{"compound": "AlIn2Ti3", "space_group": "P4/mmm, tetragonal", "method": "r2SCAN+SOC", "average DOS within approximately ±0.2 eV of the Fermi level [states/eV per atom]": 0.814}
{"compound": "Sc2HfPt3", "space_group": "Immm", "method": "SOGGA11", "average DOS within approximately ±0.2 eV of the Fermi level [states/eV per atom]": 0.544}
{"compound": "VFe2Rh", "space_group": "I4/mmm", "method": "DFT (PBEsol)", "remark": "doubtful", "average DOS within approximately ±0.2 eV of the Fermi level [states/eV per atom]": 1.216, "average v_F [10⁵ m/s]": 2.739, "spin polarization ratio near the Fermi energy [%]": -11.03, "VRH shear modulus G [GPa]": 112.9, "VRH-averaged elastic modulus E [GPa]": 283.4, "elastic modulus C11 [GPa]": 306.1}
{"compound": "Ni2PtSi4", "space_group": "R-3m, rhombohedral", "system": "under an applied pressure of 3 GPa", "method": "r2SCAN+rVV10", "average DOS within approximately ±0.2 eV of the Fermi level [states/eV per atom]": 0.250}
{"compound": "MoSi2Ti", "space_group": "Pmm2, orthorhombic", "method": "WC", "average DOS within approximately ±0.2 eV of the Fermi level [states/eV per atom]": 0.457, "average v_F [10⁵ m/s]": 5.230}
{"compound": "AgIn3Ni", "space_group": "P3m1, trigonal", "method": "HSE06 hybrid DFT", "average DOS within approximately ±0.2 eV of the Fermi level [states/eV per atom]": 0.201}
{"compound": "Hf2S2Se4V", "space_group": "C2, monoclinic", "system": "in the SnHf2S2Se4 lattice", "method": "r2SCAN meta-GGA", "average DOS within approximately ±0.2 eV of the Fermi level [states/eV per atom]": 0.365, "spin polarization ratio near the Fermi energy [%]": 72.91, "largest on-site spin moment [μB]": 1.466}
{"compound": "Mo4AlSiN2", "space_group": "P-6m2", "system": "on the lattice of Ti4AlSiN2", "method": "r2SCAN meta-GGA", "average DOS within approximately ±0.2 eV of the Fermi level [states/eV per atom]": 0.942}
{"compound": "AgSiZr2", "space_group": "P4/mmm, tetragonal", "system": "in the Zr2AgAl lattice", "method": "DFT (PBEsol)", "average DOS within approximately ±0.2 eV of the Fermi level [states/eV per atom]": 0.769, "average v_F [10⁵ m/s]": 3.770, "unscreened plasma energy averaged over polarisation directions [eV]": 4.467, "unscreened plasma energy in the basal plane [eV]": 5.099, "mean ρ_0 × λ over crystal directions [10⁻¹⁶ Ω m²]": 11.41, "resistivity–mean free path product in the basal plane [10⁻¹⁶ Ω m²]": 8.808}
{"compound": "Al2CuPt", "space_group": "Cmmm, orthorhombic", "method": "r2SCAN+SOC", "average DOS within approximately ±0.2 eV of the Fermi level [states/eV per atom]": 0.241}
{"compound": "Al3La2Pt", "space_group": "R-3m, rhombohedral", "method": "HSE06 hybrid DFT", "average DOS within approximately ±0.2 eV of the Fermi level [states/eV per atom]": 0.431}
{"compound": "CdAg2VS4", "space_group": "I-4", "method": "r2SCAN meta-GGA", "average DOS within approximately ±0.2 eV of the Fermi level [states/eV per atom]": 0.298, "spin polarization ratio near the Fermi energy [%]": 100, "largest on-site spin moment [μB]": 1.085}
{"compound": "IrPt", "space_group": "R-3m", "method": "SCAN", "average DOS within approximately ±0.2 eV of the Fermi level [states/eV per atom]": 1.133, "average v_F [10⁵ m/s]": 5.502}
{"compound": "Cu3P2Y", "space_group": "P-3m1, trigonal", "method": "WC", "average DOS within approximately ±0.2 eV of the Fermi level [states/eV per atom]": 0.087}
{"compound": "dititanium nitride", "space_group": "P-3m1, trigonal", "system": "+1.2% shear, axes [11-20] and [1-100]", "method": "HSE03", "average DOS within approximately ±0.2 eV of the Fermi level [states/eV per atom]": 0.775, "average v_F [10⁵ m/s]": 2.775, "strain energy [meV/atom]": 0.960, "shearing stress (τ) [GPa]": 2.065}
{"compound": "MoNiRu2", "space_group": "P-6m2, hexagonal", "system": "under an applied pressure of 1.5 GPa", "method": "DFT (PBEsol)", "average DOS within approximately ±0.2 eV of the Fermi level [states/eV per atom]": 1.306, "average v_F [10⁵ m/s]": 3.104, "unscreened plasma energy averaged over polarisation directions [eV]": 6.033, "unscreened plasma energy in the basal plane [eV]": 6.290, "bare c-axis plasma frequency ω_p,c [eV]": 5.484, "mean ρ_0 × λ over crystal directions [10⁻¹⁶ Ω m²]": 5.659}
{"compound": "Ga3InN3Sb", "space_group": "Pm, monoclinic", "method": "DFT-LDA", "remark": "doubtful", "average DOS within approximately ±0.2 eV of the Fermi level [states/eV per atom]": 0.176}
{"compound": "AuCu4Hf", "space_group": "F-43m, cubic", "system": "under an applied pressure of 4 GPa", "method": "WC", "average DOS within approximately ±0.2 eV of the Fermi level [states/eV per atom]": 0.523}
{"compound": "3R-tantalum diselenide", "system": "under an applied pressure of 2 GPa", "method": "r2SCAN+D3(BJ)", "average DOS within approximately ±0.2 eV of the Fermi level [states/eV per atom]": 0.751, "average v_F [10⁵ m/s]": 2.836}
{"compound": "AuPtY2", "space_group": "P4/mmm, tetragonal", "method": "SCAN", "remark": "doubtful", "average DOS within approximately ±0.2 eV of the Fermi level [states/eV per atom]": 0.608, "average v_F [10⁵ m/s]": 6.286}
{"compound": "C2NbSi", "space_group": "P63mc, hexagonal", "method": "HSEsol+SOC", "average DOS within approximately ±0.2 eV of the Fermi level [states/eV per atom]": 0.325}
{"compound": "MnAuF6", "space_group": "R-3", "method": "DFT (PBEsol)", "average DOS within approximately ±0.2 eV of the Fermi level [states/eV per atom]": 0.615, "spin polarization ratio near the Fermi energy [%]": 98.86, "largest on-site spin moment [μB]": 2.482}
{"compound": "GeSi2Y2", "space_group": "Immm, orthorhombic", "method": "DFT-LDA", "average DOS within approximately ±0.2 eV of the Fermi level [states/eV per atom]": 0.311}
{"compound": "Heusler NbNi2Ga", "space_group": "Fm-3m", "method": "HSE12s", "average DOS within approximately ±0.2 eV of the Fermi level [states/eV per atom]": 0.350, "average v_F [10⁵ m/s]": 5.162}
{"compound": "GdNSn", "space_group": "P4/nmm, tetragonal", "system": "under an applied pressure of 0.5 GPa", "method": "DFT (PBEsol)", "average DOS within approximately ±0.2 eV of the Fermi level [states/eV per atom]": 0.480, "spin polarization ratio near the Fermi energy [%]": 18.58, "largest on-site spin moment [μB]": 6.751}
{"compound": "W7Ru", "space_group": "C2/m", "method": "HISS", "average DOS within approximately ±0.2 eV of the Fermi level [states/eV per atom]": 0.463}
{"compound": "AlCaMgPt2", "space_group": "I-4m2, tetragonal", "method": "r2SCAN meta-GGA", "average DOS within approximately ±0.2 eV of the Fermi level [states/eV per atom]": 0.386}
{"compound": "Ge2NbSb2Zr", "space_group": "P4mm, tetragonal", "system": "(001) biaxial strain, ε = -2%", "method": "r2SCAN meta-GGA", "average DOS within approximately ±0.2 eV of the Fermi level [states/eV per atom]": 0.265, "strain energy [meV/atom]": 12.61, "average in-plane stress (tensile positive) [GPa]": -5.195}
{"compound": "PPt3Y", "space_group": "P4mm, tetragonal", "system": "(001) biaxial strain, ε = -2%", "method": "r2SCAN meta-GGA", "average DOS within approximately ±0.2 eV of the Fermi level [states/eV per atom]": 0.370, "strain energy [meV/atom]": 13.53, "average in-plane stress (tensile positive) [GPa]": -6.514}
{"compound": "Al5CoHf", "space_group": "P4/mmm, tetragonal", "method": "DFT (PBEsol)", "average DOS within approximately ±0.2 eV of the Fermi level [states/eV per atom]": 0.352, "VRH shear modulus G [GPa]": 80.84, "VRH-averaged elastic modulus E [GPa]": 198.4, "elastic modulus C11 [GPa]": 241.8, "elastic modulus C12 [GPa]": 47.87, "elastic modulus C13 [GPa]": 65.40}
{"compound": "PbSc", "space_group": "Cmcm, orthorhombic", "method": "HSE06 hybrid DFT", "average DOS within approximately ±0.2 eV of the Fermi level [states/eV per atom]": 0.442, "average v_F [10⁵ m/s]": 5.792}
{"compound": "RuSn2", "space_group": "I4/mcm, tetragonal", "system": "(110) biaxial strain, ε = -1%", "method": "BEEF-vdW", "average DOS within approximately ±0.2 eV of the Fermi level [states/eV per atom]": 0.724, "strain energy [meV/atom]": 2.921, "average in-plane stress (tensile positive) [GPa]": -2.252}